At the PBE0-D3(BJ)//ωB97X-D3(BJ) level, gaseous CoCl2(OH2)⁺ (quintet, cation of: aquadichlorocobalt) (remark: the triplet is spin-contaminated, so the true gap may differ much) shows an electronic energy of the triplet relative to the quintet of 0.57 eV. At the PBE0-D3(BJ)//ωB97X-D3(BJ) level, gaseous RuOBr⁻ (quintet, anion of: bromooxoruthenium) shows an electronic energy of the triplet relative to the quintet of 0.45 eV. At the ωB97M-V//ωB97X-D3(BJ) level, gaseous Mo(acac)⁻ (quintet, anion of: (acetylacetonato)molybdenum) (remark: the triplet is spin-contaminated, so the true gap may differ much; a ground state's spin is unsure; spin-contaminated) shows an electronic energy of the triplet relative to the quintet of 0.00 eV. According to r2SCAN-D4//ωB97X-D3(BJ), gaseous RuMeF (name: fluoro(methyl)ruthenium) has an electronic energy of the triplet relative to the quintet of 0.37 eV.